compound, case, functional, remark, optical permittivity perpendicular to c, optical permittivity along c
"magnesium- and tin-codoped wurtzite GaN, with 16.7% and 16.7% of cation sites occupied, respectively", "σ = 0, single SQS configuration, Ga32Mg8Sn8N48", HSE06, the same calculation in r2SCAN+rVV10 missed its lab check, 5.26, 5.42